DFT results

| compound | space group | case | functional | remark | substitution energy E_sub [eV] |
|---|---|---|---|---|---|
| trigonal LaCrP2O8 | #147 | Si-on-P substitution, 1 in 6 | r2SCAN+rVV10 | - | 0.75 |
| tetragonal BaGa4 | #139 | Sr-on-Ba substitution, 1 in 5 | PET-MAD-S 1.6 (machine-learned potential) | - | 0.23 |
| trigonal GeBi2Sb2Te7 | #164 | As-on-Te substitution (next to 3 Sb), 1 in 21 | optB88-vdW | doubtful: it includes the strain energy of another functional's geometry | 0.75 |
| tetragonal Ti2NbSn | #131 | Hf-on-Nb substitution, 1 in 8 | GGA-PBEsol | - | -0.02 |
| Co2AsO4Cl | P21/m | Si substituting for As, 1 in 4 | GGA-PBEsol | - | -4.19 |
| monoclinic mercury(II) cyanamide | #14 | Bi-on-Hg substitution, 1 in 8 | rVV10 | doubtful | -0.24 |
| hexagonal YFeCo3B | #191 | O-on-B substitution, 1 in 6 | r2SCAN+rVV10 | doubtful: it includes the strain energy of another functional's geometry | -0.04 |
| Nb6FeSn2 | P31m | Cd substituting for Sn, 1 in 6 | HSE | - | 1.69 |
| tetragonal LaPd4Se2 | #136 | K-on-La substitution, 1 in 4 | r²SCAN | doubtful | 2.64 |
| rhombohedral Mn5Al8 | #160 | As-on-Al substitution (next to 9 Al and 3 Mn), 1 in 16 | LDA | doubtful: it includes the strain energy of another functional's geometry | 0.80 |
| rhombohedral tantalum disulfide | #166 | Nb-on-Ta substitution, 1 in 8 | rVV10 | - | -0.04 |
| Sn5Ge7 | P3 | Al substituting for Sn (next to 1 Ge and 3 Sn), 1 in 15 | revTPSS | doubtful: it includes the strain energy of another functional's geometry | 0.27 |
| VRh | P4/mmm | Zr substituting for V, 1 in 16 | r²SCAN | - | -0.46 |
| TiV5Pd2 | P-4m2 | Ta substituting for Ti, 1 in 4 | r2SCAN-L | doubtful: it includes the strain energy of another functional's geometry | 0.47 |
| tetragonal Mg2TiIr5B2 | #127 | Zr-on-Ti substitution, 1 in 4 | r2SCAN+SOC | doubtful: it includes the strain energy of another functional's geometry | 0.88 |
| tetragonal ordered Ag3Ga0.5Al0.5 | #123 | Cd-on-Ag substitution (next to 8 Ag and 4 Ga), 1 in 24 | GGA-PBEsol | - | 0.06 |
| orthorhombic osmium tetrachloride | #65 | Bi-on-Os substitution, 1 in 6 | rVV10 | - | -1.51 |
| rhombohedral Pt3Ag5 | #166 | Au-on-Ag substitution (site 1 of 3), 1 in 20 | GGA-PBEsol | - | -0.03 |
| Pt2Bi3Te | P-3 | P substituting for Te, 1 in 6 | BEEF-vdW | - | 0.56 |
| monoclinic Na2MnTiS4 | #10 | Ag-on-Mn substitution, 1 in 4 | GGA-PBEsol | - | 1.51 |
| HfZrSnSe6 | - | Bi-on-Zr substitution in a sheet, 1 in 4 | GGA-PBEsol | - | 3.56 |
| triclinic MgGaAlSe2Te2 | #1 | Sb-on-Se substitution (site 1 of 2), 1 in 10 | PET-OMat-S (machine-learned potential) | - | 2.12 |
| L12 CrPt3 | Pm-3m | Ir substituting for Cr, 1 in 8 | r²SCAN | doubtful | 1.93 |
| trigonal YPdAs | #157 | Ge-on-As substitution (next to 3 Pd and 6 Y), 1 in 9 | PET-MAD-S 1.6 (machine-learned potential) | - | 0.77 |
| monoclinic Ta4V2Si5 | #15 | Sb-on-Si substitution (next to 3 Si, 5 Ta and 2 V), 1 in 20 | SevenNet-0 (machine-learned potential) | - | 1.38 |
| CrPt2Al4 | C2/m | Ge substituting for Al (11-fold site), 1 in 24 | rev-vdW-DF2 | doubtful: it includes the strain energy of another functional's geometry | 1.17 |
| wurtz-stannite MgCu2SiSe4 | - | Bi-on-Si substitution, 1 in 4 | r²SCAN | - | 1.63 |
| monoclinic Zn3Ta2O8 | #15 | Cu-on-Zn substitution (site 2 of 2), 1 in 6 | HSE | - | 2.18 |
| B4N3P | Amm2 | C substituting for P, 1 in 8 | AM05 | doubtful: it includes the strain energy of another functional's geometry | -2.94 |
| cubic RhCoAl2 | #225 | Ga-on-Co substitution, 1 in 8 | AM05 | - | 2.07 |
| orthorhombic W2VReS8 | #25 | Br-on-S substitution (site 4 of 4), 1 in 16 | rVV10 | - | 1.15 |
| trigonal Mg3Nb6O11 | #164 | Lu-on-Mg substitution (6-fold site), 1 in 6 | GGA-PBEsol | - | -0.56 |